Compound	System	Functional	Remark	Result
N2O(ads) → N2(ads) + O(ads) on the Rh(111) surface	-	rev-vdW-DF2	this method missed its lab check	forward barrier Ea,fwd, referenced to the adsorbed reactant 0.21 eV; apparent activation energy relative to the gas-phase reactant -0.39 eV
chlorine incorporated in place of oxygen in an amorphous oxide of In, Ga and Zn in the atomic ratio 10:1:1	-	HSE06 (relaxed in HSE06)	a learned potential made the glass; not checked against measurements; the sites that gave a value needn't be typical	standard deviation across sites of the reaction energy ΔE for V_O (q = 0) + ½Cl2 → filled vacancy (q = +1) at EF = E_CBM 0.83 eV; standard deviation across sites of the reaction energy ΔE for V_O (q = +2) + ½Cl2 → filled vacancy (q = +1) at EF = E_CBM 0.23 eV
a parallel bilayer of MoSe2 on WSe2 sliding from AbA BcB to AbA CaC stacking	sites lettered from the bottom, anions in capitals, strained to a common lattice	optB86b-vdW	not checked against measurements; sensitive to the choice of valence shells	interlayer binding energy (in AbA BcB stacking) 24.77 meV/Å²; sliding barrier (out of AbA BcB stacking) 16.83 meV per unit cell; sliding barrier per area (out of AbA BcB stacking) 1.791 meV/Å²; sliding barrier Eb from the AbA CaC state 15.74 meV per unit cell; peak interlayer shear stress (out of AbA BcB stacking) 474 MPa
H interstitial in amorphous In-Ga-Zn-O (In:Ga:Zn = 1:3:2)	charge -1, with H bonded to Ga at 1.56 Å, Zn at 1.78 Å, and 2.37 Å from the nearest O	DFT-r2SCAN	a learned potential made the glass; this method's wavenumbers just missed their lab check	highest-frequency H vibrational mode (harmonic) 2006 cm-1; q_Bader(H) -0.40 e
gas-phase protolysis Ir(Me-amd)(CO)2 + N2H4 → Ir(NH2NH)(CO)2 + HMe-amd	HMe-amd: N,N'-dimethylacetamidine, Me-amd: N,N'-dimethylacetamidinate	transition-state theory with Eckart tunneling on PW6B95-D3(BJ)//ωB97X-D3(BJ)	the same calculation in ωB97M-V missed its lab check on rates; overstated, as the saddle lies below the reactants	log10 rate constant (cm3 molecule-1 s-1, 100 °C, high-P limit) -16.7; log10 rate constant (cm3 molecule-1 s-1, 200 °C, high-P limit) -15.3; log10 rate constant (cm3 molecule-1 s-1, 300 °C, high-P limit) -15.0; log10 rate constant (cm3 molecule-1 s-1, 400 °C, high-P limit) -15.0
second transition state in the aqueous cleavage of the Ge-Ge bond of Ge(GeH3)3-GeH3 (a cluster model of germanium) by HF2⁻	3 further explicit waters, etchant at 1 mol/L, direct path with no adduct; at this point: 2 H transfers	B3LYP-D4/C-PCM	-	germanium–germanium separation along the bond to the leaving group 3.841 Å; unsigned wavenumber of the imaginary mode 1210 cm-1
InGaZnO4 with an amorphous structure	O atom (bonded to 1 Ga and 2 Zn at 1.84 to 1.97 Å), defect-free, quenched sample 2	HSE06 on r2SCAN geometries	such values missed their lab check; a learned potential made the glass	C_Q(¹⁷O) 6.11 MHz
Al (single atom) / free-standing pristine 1L 1T-PtSe2	-	r2SCAN+rVV10	not checked against measurements; may not be converged	trans-sheet penetration energy barrier measured from the deepest adsorption or binding site 2.27 eV
gas-phase dissociative electron attachment e⁻ + TaMe4 → TaMe3⁻ + CH3	-	CCSD(T)//ωB97X-D3(BJ)	not checked against measurements; a structure keeps a stray imaginary mode; a ground state's spin is unsure	thermochemical threshold at 0 K 2.53 eV
amorphous indium gallium zinc oxide with an atomic ratio of In:Ga:Zn = 1:1:4	H on metal at an O vacancy holding one H (charge -1; with two electrons trapped on metals)	DFT-r2SCAN	such values missed their lab check, which had only other elements; a learned potential made the glass; most sites may ionize in a larger cell; some sites include a lasting rearrangement of the glass; most sites are probably less stable than at charge +1	mean magnitude of the ²H quadrupolar coupling constant C_Q over 12 sites 0.062 MHz; ²H nuclear quadrupole coupling constant C_Q (absolute value, minimum over 12 sites) 0.048 MHz; unsigned quadrupolar coupling C_Q of the ²H nucleus, greatest value among 12 sites 0.083 MHz; spread (1 s.d.) in the absolute value of the nuclear quadrupole coupling constant C_Q of ²H among 12 sites 0.012 MHz; size of the quadrupole coupling C_Q of ²H (mean over the 3 sites where it's bonded to 1 Ga and 1 Zn) 0.064 MHz; size of the quadrupole coupling C_Q of ²H (mean over the 5 sites where it's bonded to 2 Zn) 0.062 MHz
polar orthorhombic (Pca21) Hf0.5Zr0.5O2 with Ce on 12.5% of the cation sites	(111) film at -2% biaxial strain, one quasi-random Hf14Zr14Ce4O64 cell, single domain, axis 1 the long one and 3 along the polarization as counted from fluorite	DFT-r2SCAN	not checked against measurements	out-of-plane d33,f of a substrate-clamped film -4.73 pm/V
clean TiN(100)	reaction [C5H7O2]* + MoOF4 → F* + [C5H7O2]MoOF3* at a full inhibitor layer of acetylacetone (enol) (bound by Hacac → C5H7O2* + ½ H2; 3.4 per nm²), 1.78 nm² cell	rev-vdW-DF2//r2SCAN+rVV10	not checked against measurements; its electronic state is in doubt; the adsorbed precursor is ionized, so this holds only at about one per cell	activation barrier from the adsorbed state 1.72 eV